YBiO3 in Pnma by r²SCAN → effective hole mass along the crystallographic c axis 1.2 m0, a-axis hole effective mass 1.6 m0, hole effective mass along b 2.2 m0
Rb<sub>3</sub>LaV<sub>2</sub>O<sub>8</sub> (rubidium lanthanum vanadium oxide) in P2<sub>1</sub>/m by r²SCAN → hole effective mass along b 10 m0, m<sub>h</sub> at 5° to [100] 11 m0, effective hole mass along a direction tilted 5° from the normal to the a–b plane 32 m0
Cs<sub>3</sub>Tb<sub>2</sub>YSe<sub>6</sub> (cesium terbium yttrium selenide) in C2/m by r2SCAN+rVV10 → a-axis hole effective mass 0.56 m0, hole effective mass along b 0.56 m0, out-of-plane hole effective mass (⊥ ab) 3.9 m0
NbIBrCl2 in Immm, orthorhombic by r2SCAN+rVV10 → a-axis hole effective mass 2.9 m0, effective hole mass along the crystallographic c axis 22 m0
Li<sub>3</sub>PbMnO<sub>6</sub> (lithium lead manganese oxide) in P1 by r²SCAN → hole mass along an axis tilted 14° from [01−1] 3.6 m0, hole mass along an axis tilted 16° from [011] 6.3 m0, effective hole mass along a direction tilted 20° from the normal to the b–c plane 21 m0
CsK<sub>2</sub>NpO<sub>4</sub> (cesium potassium neptunium oxide) in C2/m by r²SCAN → hole effective mass along b 4.2 m0
FrTlMnCl4 in P21/m by r2SCAN+U+rVV10 → hole effective mass along b 0.91 m0, a-axis hole effective mass 11 m0
RbK3Se2O6 in P-3 by r²SCAN → basal-plane hole effective mass 5.6 m0, effective hole mass along the crystallographic c axis 4.1 m0
Sr3PdIrO6 in C2/c by r²SCAN → hole effective mass along b 2.0 m0, m<sub>h</sub> at 5° to [100] 2.4 m0, effective hole mass along a direction tilted 5° from the normal to the a–b plane 8.2 m0
VSb<sub>3</sub>(PO<sub>4</sub>)<sub>4</sub> in Pm by r2SCAN+U → hole effective mass along b 0.61 m0, effective hole mass along a direction tilted 3° from the normal to the b–c plane 4.4 m0, m<sub>h</sub> at 3° to [001] 16 m0
Ag3CrF6 in R-3c by r2SCAN+U → basal-plane hole effective mass 9.8 m0, effective hole mass along the crystallographic c axis 15 m0
CsGa3S5 in P21/c by r2SCAN+rVV10 → effective hole mass along the crystallographic c axis 1.7 m0, hole effective mass along b 4.5 m0